DFT results

Calculations on the reaction MoO2Cl* + H2 → MoHOCl(OH)* on TiN(111), with a full layer of O in the places of the next N, and H on one O in three, carrying the product of O-H* + MoO2Cl2 → O-MoO2Cl* + HCl (supercell area of 0.93 nm²) with r2SCAN+rVV10 (remark: the reference surface relaxed to a lower form; the surface rearranged as it relaxed) yield a Bader charge of the reacting Mo atom at the transition state of 2.27 e and a Bader charge of the reacting O atom at the transition state of -1.16 e.
With r2SCAN+rVV10, we obtain for the reaction O-MoOCl3* + H2S → O-MoOCl2(SH)* + HCl (co-reactant's ligand exchange; following O-H* + MoOCl4 → O-MoOCl3* + HCl; the grafted Mo is bonded to one O of the surface) on α-cristobalite SiO2(101) with 4.9 single silanols per nm² (1.63 nm² cell) a Bader charge of the reacting Mo atom at the transition state of 2.48 e, a Bader charge of the reacting Cl atom at the transition state of -0.58 e, a Bader charge of the reacting S atom at the transition state of -0.25 e and a Bader charge of the reacting H atom at the transition state of 0.33 e.
With r2SCAN+rVV10, we obtain for the reaction phenol → C6H5O* + H* (by C-H scission) on bare Mo(110) (1.12 nm² cell) a Bader charge of the reacting Mo atom at the transition state of 0.31 e, a Bader charge of the reacting C atom at the transition state of -0.41 e and a Bader charge of the reacting H atom at the transition state of -0.15 e.
With r2SCAN+rVV10, we obtain for the reaction MoCl5 → MoCl4* + Cl* at a full inhibitor layer of trimethoxy(phenyl)silane (bound by SiPh(OMe)3 → SiC9H13O3* + ½ H2; 1.3 per nm²), less one molecule per cell, on bare W(110) (1.48 nm² cell) (remark: an unconfirmed saddle) a Bader charge of the reacting Mo atom at the transition state of 1.08 e and a Bader charge of the reacting Cl atom at the transition state of -0.62 e.
Calculations on the etch step HCl(g) → Cl (on 1 Mo) + H (on 2 Mo) (HCl splitting its H-Cl bond, starting over Mo and S) on monolayer MoS2, with one top S in 16 missing (cell area 1.40 nm²) with r2SCAN+rVV10 yield a Bader charge of the reacting Mo atom at the transition state of 1.25 e, a Bader charge of the reacting S atom at the transition state of -0.66 e, a Bader charge of the reacting Cl atom at the transition state of -0.46 e and a Bader charge of the reacting H atom at the transition state of -0.09 e.
With r2SCAN+rVV10, we obtain for the reaction MoOCl3* + H2 → MoHCl3(OH)* on amorphous Al2O3 with 7.2 OH per nm², carrying the product of O-H* + MoOCl4 → O-MoOCl3* + HCl (1.11 nm² cell) (remark: one patch of a glass that a learned potential made; the slab has a lower form) a Bader charge of the reacting Mo atom at the transition state of 2.48 e and a Bader charge of the reacting O atom at the transition state of -0.86 e.
Calculations on the reaction MoO2Cl2 → MoO2Cl* + Cl* at a full inhibitor layer of acetylacetone (enol) (bound by Hacac → C5H7O2* + ½ H2; 2.4 per nm²), less one molecule per cell, on bare Pt(111) (1.67 nm² cell) with r2SCAN+rVV10 yield a Bader charge of the reacting Mo atom at the transition state of 2.28 e and a Bader charge of the reacting Cl atom at the transition state of -0.43 e.
With r2SCAN+rVV10, we obtain for the reaction MoO2Cl2 → MoO2Cl* + Cl* at a full inhibitor layer of pyridine (bound by pyridine → C5H4N* + ½ H2; 4.7 per nm²), less one molecule per cell, on pristine Cu(111) (supercell area of 1.48 nm²) (remark: the inhibitors move aside, over an unknown barrier) a Bader charge of the reacting Mo atom at the transition state of 1.91 e and a Bader charge of the reacting Cl atom at the transition state of -0.61 e.